DFT results

Formula  System  Method  Remark  Lower limit of log10 of the uptake rate on W(110) over that on SiO2 (150 °C)  Lower limit of log10 of the uptake rate on W(110) over that on SiO2 (250 °C)  Lower limit of log10 of the uptake rate on W(110) over that on SiO2 (350 °C)  Upper limit of log10 of the uptake rate on W(110) over that on SiO2 (150 °C)  Upper limit of log10 of the uptake rate on W(110) over that on SiO2 (250 °C)  Upper limit of log10 of the uptake rate on W(110) over that on SiO2 (350 °C)
pair of bare W(110) and, as its reference, amorphous SiO₂ with 4.1 OH/nm²  initial uptake of trimethylaluminium after the inhibitor bis(dimethylamino)dimethylsilane (100 Pa; a full layer wherever it stays), precursor at 10 Pa  transition-state theory on r2SCAN+rVV10 (no better than guessing on published processes)  this method missed its lab check on sticking probabilities; first steps on ideal surfaces, not a film's selectivity; one patch of a glass that a learned potential made; the limits are for a further step that takes 1 s or no time; the slab has a lower form; this approach missed its lab check on selectivity; uptake on SiO2 is rough; uptake on W(110) is rough  -6.7  -0.2  0.1  6.0  6.0  5.9